1. (101) face of alpha-cristobalite SiO₂ carrying 4.9 hydroxyls per square nanometre as single silanols, C atom (in C6H18N3V; bonded to 3 H and N; one of 6 alike) of the adsorbed product of the step O-H* + V(NMe2)4 → O-V(NMe2)3* + HNMe2, coverage 0.61 per nm²: HSE06 ΔSCF on r²SCAN+rVV10 geometries (remark: its lab check passed, but had no case like this; the product may have lower forms) C 1s core ionization energy (relative to the vacuum level of the surface with no adsorbate, calibrated using one experimental peak) 290.99 eV
2. Si0.5Ge0.5(100)-(2×1), with one Cl on each dimer atom, C atom (in C4H10Ga; bonded to 2 H, C and Ga; one of 2 alike) of reacted GaEt3 (split into C4H10ClGa (with Cl from the slab, on Cl) and C2H5 (on Ge)), coverage 0.82 per nm²: PBEsol ΔSCF on r²SCAN+rVV10 geometries (remark: its lab check passed, but had no case like this; one random arrangement of the alloy; other products may be lower) C 1s core ionization energy (relative to the vacuum level of the surface with no adsorbate, calibrated using one experimental peak) 289.20 eV
3. clean anatase TiO₂(101), C atom (in C9H21O3Ti; bonded to 3 H and C; one of 6 alike) of the adsorbed product of the step Ti(OiPr)4 → Ti(OiPr)3* + OiPr*, coverage 0.86 per nm²: HSE06 ΔSCF on r²SCAN+rVV10 geometries (remark: its lab check passed, but had no case like this; the product may have lower forms) C 1s core ionization energy (relative to the vacuum level of the surface with no adsorbate, calibrated using one experimental peak) 290.35 eV
4. Si(100)-(2×1), with one OH and one H on each dimer, and every OH on the same side of the row, C atom (in a molecule with no bond to the surface; bonded to 3 H and C) of intact adsorbed SiMe3(OEt), coverage 0.85 per nm²: PBEsol ΔSCF on r²SCAN+rVV10 geometries (remark: its lab check passed, but had no case like this; the surface is metastable, as it has a lower form) C 1s core ionization energy (relative to the vacuum level of the surface with no adsorbate, calibrated using one experimental peak) 290.21 eV
5. bare Mo(110) slab, C atom (in C2H6NSi; bonded to 3 H and N; one of 2 alike) of reacted SiH3(NMe2) (split into C2H6NSi (on Mo) and 3 × H (on Mo)), coverage 0.89 per nm²: PBEsol ΔSCF on r²SCAN+rVV10 geometries (remark: its lab check passed, but had no case like this; other products may be lower; the hole is probably overscreened in this small cell; a charge-transfer final state, so the main line may lie higher) C 1s BE (vs. E_F, one-point calibration to experiment) 285.74 eV
6. clean β-Si₃N₄(101̄0) surface, C atom (in C3H9Si; bonded to 3 H and Si; C-Si 1.88 Å) of reacted SiMe3Cl (split into C3H9Si (on N) and Cl (on Si)), coverage 0.76 per nm²: r²SCAN ΔSCF on r²SCAN+rVV10 geometries (remark: its lab check passed, but had no case like this; other products may be lower) C 1s core ionization energy (relative to the vacuum level of the surface with no adsorbate, calibrated using one experimental peak) 289.56 eV
7. a-Ta₂O₅ (4.7 OH/nm²), C atom (bonded to 3 H and C) of intact adsorbed EtOH, coverage 0.79 per nm²: r²SCAN ΔSCF on r²SCAN+rVV10 geometries (remark: its lab check passed, but had no case like this; one small patch, and a learned potential made the glass; the surface is metastable, as it has a lower form) C 1s core ionization energy (relative to the vacuum level of the surface with no adsorbate, calibrated using one experimental peak) 289.94 eV
8. fluorinated (1̄11) surface of monoclinic HfO₂ with 18.3 F atoms per nm², C atom (bonded to 2 H, N and C; C-N 1.48 Å, C-C 1.52 Å) of intact adsorbed Hf(NEtMe)4, coverage 0.76 per nm²: HSE06 ΔSCF on r²SCAN+rVV10 geometries (remark: its lab check passed, but had no case like this; the surface is metastable, as it has a lower form; a bond of the surface opens) C 1s core ionization energy (relative to the vacuum level of the surface with no adsorbate, calibrated using one experimental peak) 292.52 eV
9. bare W(110) slab, C atom (bonded to H and 2 C, and to W of the surface) of intact adsorbed HfCp(NMe2)3, coverage 0.88 per nm²: PBEsol ΔSCF on r²SCAN+rVV10 geometries (remark: its lab check passed, but had no case like this; partly dissociated, with a bond stretched by over 18%) C 1s BE (vs. E_F, one-point calibration to experiment) 284.28 eV
10. (111) facet of Y₂O₃ in the bixbyite structure, hydroxylated to 3.1 bridging OH per nm², C atom (in C6H18N3Ti; bonded to 3 H and N; one of 6 alike) of the adsorbed product of the step O-H* + Ti(NMe2)4 → O-Ti(NMe2)3* + HNMe2, coverage 0.52 per nm²: HSE06 ΔSCF on r²SCAN+rVV10 geometries (remark: its lab check passed, but had no case like this; the product may have lower forms) C 1s core ionization energy (relative to the vacuum level of the surface with no adsorbate, calibrated using one experimental peak) 289.85 eV